Crystal, Symmetry, System, Theory, Remark, Result
"SiOCH, modeled as methylated amorphous SiO₂ with 2.8 Si-CH₃ and 1.4 OH per nm²", -, "methanesulfonic acid adsorbed, 1.45 nm² cell", r2SCAN+rVV10, not checked against measurements; one patch of a glass that a learned potential made; the slab may have a lower form, molecular adsorption energy (negative if bound) -0.98 eV
"the gas-phase ion-pair formation e⁻ + 1,4-C6H4F2 → C6H3F2⁺ (SMILES Fc1[c]cc(F)cc1) + H⁻ + e⁻", -, "parent molecule: 1,4-difluorobenzene", PBE0-D3(BJ)//ωB97X-D3(BJ), not checked against measurements, thermochemical threshold energy at 0 K 13.25 eV
(001)-cut slab of θ-Al₂O₃ (C2/m) with 6 cationic layers and vacuum on both sides, -, "indexed on a 11.8 × 2.9 × 5.6 Å cell, bare", r2SCAN+rVV10, not checked against measurements; it may have no barrier to the lower form; only metastable, mean bond length of O bound to 2 cations (at the surface) 1.73 Å; mean Bader charge of O bound to 2 cations (at the surface) -1.61 e; mean bond length of O bound to 3 cations (at the surface) 1.86 Å; mean Bader charge of O bound to 3 cations (at the surface) -1.68 e
elementary step CH₃CH₂I* + * → C₂H₅* + I* on Mo(110), -, -, RPBE//rev-vdW-DF2, -, activation barrier from the adsorbed reactant 0.31 eV; energy of the transition state relative to the gas-phase reactant -0.24 eV
"4H-SiC(0001), otherwise H-terminated", -, "reaction SiCl2(g) → SiCl2* (addition to dangling bonds; the Si atom bridges the two sites) at two neighbouring top atoms (bare Si and bare Si), 0.98 nm² cell", ωB97M-V//r2SCAN+rVV10, not checked against measurements; its electronic state is in doubt, reaction energy (from the separated reactants to the product) -3.03 eV
the gas-phase dissociative ionization e⁻ + Si(O)H(OH) → Si(O)H + OH⁺ + 2 e⁻, -, -, B2GP-PLYP-D3(BJ)//ωB97X-D3(BJ), not checked against measurements, thermochemical threshold energy at 0 K 18.30 eV
bond-breaking step that turns adsorbed PF₃ into adsorbed PF₂ plus fluorine adatom on Al/Rh-terminated RhAl(110), -, -, rev-vdW-DF2, not checked against measurements, reaction energy (each species adsorbed separately) -0.20 eV
ζ-Nb₂O₅, -, In atom occupying a Nb lattice site, r2SCAN with HSE06 band edges + a polaron self-interaction correction, a charge may not be stable, zero phonon line (electron capture at charge -1) 2.95 eV; relaxation energy (electron capture at charge -1) 1.33 eV; mean phonon energy (electron capture at charge -1) 54 meV; lower bound on the Huang Rhys factor (electron capture at charge -1) 24.9; classical barrier to nonradiative capture (electron capture at charge -1) 0.49 eV; emission width at 300 K (electron capture at charge -1) 0.71 eV
NH₃ + O → NH₂ + OH reaction with all species adsorbed on Ru(0001), -, -, RPBE//rev-vdW-DF2, not checked against measurements, reaction energy (each species adsorbed separately) 0.66 eV
chromium–niobium neutral-atom pair in isolation, -, "lowest electronic state found, head-on collision, by centre-of-mass energy", scalar-relativistic Hartree-Fock, not checked against measurements, distance of closest approach (at 3 eV) 1.940 Å; distance of closest approach (at 10 eV) 1.547 Å; distance of closest approach (at 30 eV) 1.266 Å; distance of closest approach (at 100 eV) 1.007 Å; distance of closest approach (at 300 eV) 0.800 Å; distance of closest approach (at 1000 eV) 0.586 Å
ligand substitution in aqueous medium ([Sn(OH)₄(H₂O)₂] + H⁺ + NO₃⁻ ⇄ [Sn(NO₃)(OH)₃(H₂O)₂] + H₂O), -, "ligand, in any protonation state: nitrate", LC-ωPBE-D3(BJ)/SMD//B3LYP-D4 with no outer waters and a literature proton hydration energy, "not checked against measurements, and ωB97M-V/SMD's mean absolute error on binding constants is 8.1 log units", log10 of the equilibrium constant at 25 °C 1.8
monoclinic HfO₂, P2₁/c, "Sn atom occupying a Hf lattice site, charge +1, spin 1/2, about C1 symmetry, nucleus: Hf with 7 O at 2.03 to 2.21 Å, 2.17 Å from the atom with the most spin", DD-PBE0 on HSE06 geometries, -, net spin on the atom (in its Voronoi cell) -0.013 electrons
clean (0001) facet of Co, -, "reaction Ru(EtCp)2 → C14H17Ru* + H* (by C-H scission; Ru(EtCp)2 = bis(ethylcyclopentadienyl)ruthenium) at a full inhibitor layer of (dimethylamino)trimethylsilane (bound by SiMe3(NMe2) → SiC5H14N* + ½ H2; 2.0 per nm²), less one molecule per cell,, 1.47 nm² cell, gas at 10 Pa", transition-state theory on rev-vdW-DF2//r2SCAN+rVV10, not checked against measurements; the top may be a constrained point on the way into the layer; with estimated vibrations, log10 of the rate constant of the reaction from the adsorbed state in s⁻¹ (250 °C) 4.7
a-InGaZnO (In:Ga:Zn = 1:3:6), -, O atom (of those within 4 Å) whose 1s level changes most at an O vacancy (charge +2), r2SCAN with half a core hole, such values missed their lab check; a learned potential made the glass; some sites aren't minima in HSE06; some sites include a lasting rearrangement of the glass, "scatter (1σ) of the shift of the centroid of the O K-edge absorption (over 17 sites) 0.26 eV; shift of the centroid of the O K-edge absorption (relative to the same atom without the defect, mean over the 3 sites where it's bonded to 2 Ga and 1 Zn) -0.14 eV; shift of the centroid of the O K-edge absorption (relative to the same atom without the defect, mean over the 3 sites where it's bonded to 1 In, 1 Ga and 1 Zn) 0.01 eV; shift of the centroid of the O K-edge absorption (relative to the same atom without the defect, mean over the 4 sites where it's bonded to 1 In, 1 Ga and 2 Zn) 0.00 eV"
gaseous RuBr, -, name: ruthenium monobromide, CCSD(T)//ωB97X-D3(BJ), "not checked against measurements; includes a large, rough spin-orbit shift; not a one-electron transition, so may not be a spectrum's first strong band", vertical electron affinity 1.52 eV; anion vertical detachment energy 1.64 eV
molybdenum–iodine neutral-atom pair in isolation, -, "lowest electronic state found, relative to the separate atoms", scalar-relativistic r2SCAN, not checked against measurements, interaction energy (2.4 Å apart) -2.471 eV
layered hexagonal (held flat) Al0.75Sc0.25N with B on 8.33% of the cation sites, -, "clamped to the wurtzite phase's (0001) plane at -1% biaxial strain, one quasi-random Al32Sc12B4N48 cell", r2SCAN+rVV10, -, volume per cation site 20.14 Å³; c/a ratio 1.455; mean in-plane stress (positive if tensile) -20.6 GPa
"H-covered silicon (001) surface with 2×1 periodicity, apart from the reaction site, containing one P atom in the nearest like top-layer site not bonded to the reaction site", -, "reaction Si2H6(g) → SiH3* + SiH3* (dissociative adsorption) at the two atoms of one dimer (bare Si and bare Si), no H on P, 2.36 nm² cell", rev-vdW-DF2//r2SCAN+rVV10, not checked against measurements, adsorption energy before reaction (negative if bound) -0.45 eV; reaction energy (from the separated reactants to the product) -2.52 eV
a free-standing (112) film of 8 cation layers cut from tetragonal (P42/nmc) ZrO2, -, "indexed on a 3.6 × 3.6 × 5.2 Å cell, with 1 × (O replaced by NH) on each face per 37 Å² cell", r2SCAN+rVV10, not checked against measurements, energy of the crystal that it was cut from relative to the bulk monoclinic (P21/c) phase 60.9 meV per cation
gas-phase dissociation Se(OMe) → Se + OCH3, -, -, CCSD(T)//ωB97X-D3(BJ), not checked against measurements, bond dissociation energy at 0 K 2.37 eV
c-Si, -, "interstitial Nb atom, charge 0, spin 1/2, about C3v symmetry, nucleus: Si with 4 Si at 2.33 to 2.35 Å, 4.53 Å from the atom with the most spin, mean of 3 alike", r2SCAN on HSE06 geometries, sensitive to the k-mesh; the isotropic part lacks core polarization, isotropic ²⁹Si hyperfine coupling a -13.1 MHz; axial ²⁹Si hyperfine coupling b (A∥ = a + 2b) -0.42 MHz
the gas-phase dissociative ionization e⁻ + AlCpCl2 → AlCl2⁺ + Cp + 2 e⁻, -, -, ωB97M-V//ωB97X-D3(BJ), not checked against measurements, thermochemical threshold energy at 0 K 11.25 eV
HfSiO4, I41/amd, interstitial Mg, r2SCAN meta-GGA, -, Bader charge of the Mg atom (defect charge +2) 1.73 e; Bader charge of the Mg atom (defect charge 0) 1.74 e
heterobilayer with MoS₂ on top of polar CuBiP₂S₆, -, "2×2 on 1×1 cells, the polar layer strained to fit, the polar layer's dipole towards MoS2, which lies on its side with the Cu", optB86b-vdW, not checked against measurements, valence band maximum relative to the vacuum above -6.033 eV; conduction band minimum relative to the vacuum above -4.354 eV
amorphous InGaZnO₄ generated with a cooling rate of 3 K/ps, -, "O atom (bonded to 1 In, 1 Ga and 2 Zn; 2.82 Å from the defect) at interstitial H (charge +1; as a hydroxyl; nearest metals Ga at 2.3 Å, Zn at 2.4 Å, Zn at 2.5 Å, Ga at 2.6 Å and Zn at 3.2 Å)", r2SCAN meta-GGA, such values missed their lab check; a learned potential made the glass, quadrupole coupling C_Q of ¹⁷O 2.46 MHz; field-gradient asymmetry η 0.79
CCCC(ads) → 2 C2(ads) on Mo₃Si(110) with Si termination, -, -, harmonic transition-state theory on r2SCAN+rVV10//rev-vdW-DF2, the same calculation in rev-vdW-DF2 missed its lab check on barriers, "log10 of the forward rate constant in s⁻¹ (200 °C) 2.4; log10 of the forward rate constant in s⁻¹ (300 °C) 4.3; log10 of the forward rate constant in s⁻¹ (400 °C) 5.7; log10 of the backward rate constant in s⁻¹ (300 °C, per site at unit coverages) 2.2"
wurtzite GaN, -, "Sn atom occupying a Ga lattice site next to a Ga-site vacancy, charge -1, spin 1/2, about C1 symmetry, nucleus: N with 3 Ga at 1.92 to 1.93 Å, with the most spin", r2SCAN on HSE06 geometries, -, quadrupole coupling eQVzz/h of ¹⁴N 3.68 MHz; net spin on the atom (in its Voronoi cell) 0.801 electrons
gas-phase negative ion formation via e⁻ + BiOF → BiF⁻ + O, -, -, CCSD(T)//ωB97X-D3(BJ), not checked against measurements, thermochemical threshold energy at 0 K 2.32 eV
Ga-Zn-O in the amorphous phase (Ga:Zn at. ratio 2:1), -, "O atom (bonded to 2 Ga and 1 Zn; 3.03 Å from the defect) at an O vacancy holding two H (charge +2; as one H on metal and a hydroxyl; the missing O was bonded to 3 Ga; nearest metals Ga at 1.6 Å, Ga at 2.0 Å, Ga at 2.3 Å, Zn at 3.1 Å and Ga at 3.2 Å)", HSE06 on r2SCAN geometries, "such values missed their lab check; a learned potential made the glass; the sign means little, as η is near 1", quadrupole coupling C_Q of ¹⁷O -4.91 MHz
amorphous In-Ga oxide (In:Ga = 3:1), -, "In atom (bonded to 6 O; 3.66 Å from the defect) at an O vacancy holding two H (charge +2; as one H on metal and a hydroxyl; the missing O was bonded to 2 In and 2 Ga; nearest metals Ga at 2.0 Å, In at 2.2 Å, Ga at 2.2 Å, In at 2.7 Å and Ga at 3.4 Å)", r2SCAN meta-GGA, "such values missed their lab check, which had only other elements; a learned potential made the glass", quadrupole coupling C_Q of ¹¹⁵In -88 MHz; field-gradient asymmetry η 0.81
gas-phase reaction SiI(OMe)3 → SiI(OMe)2 + OMe, -, -, a collision-limit estimate on ωB97M(2)//PBE0-D3(BJ), not checked against measurements, log10 of an upper bound on the high-pressure rate constant in s⁻¹ (200 °C) -35.4; log10 of an upper bound on the high-pressure rate constant in s⁻¹ (300 °C) -25.8; log10 of an upper bound on the high-pressure rate constant in s⁻¹ (400 °C) -19.0
amorphous Ta2O5 with 4.7 OH per nm², -, "bis(ethylcyclopentadienyl)ruthenium adsorbed on a full inhibitor layer of (dimethylamino)trimethylsilane (bound by SiMe3(NMe2) + H* → SiC3H9* + C2H7N; 3.9 per nm²), 1.27 nm² cell", transition-state theory on r2SCAN+rVV10, not checked against measurements; crowded by its periodic images; one patch of a glass that a learned potential made; the slab has a lower form; with estimated vibrations, Arrhenius activation energy of molecular desorption (250 °C) 0.67 eV; log10 of the prefactor of molecular desorption in s⁻¹ (250 °C) 18.2; log10 of the rate constant of molecular desorption in s⁻¹ (150 °C) 10.2; log10 of the rate constant of molecular desorption in s⁻¹ (250 °C) 11.8; log10 of the rate constant of molecular desorption in s⁻¹ (350 °C) 12.8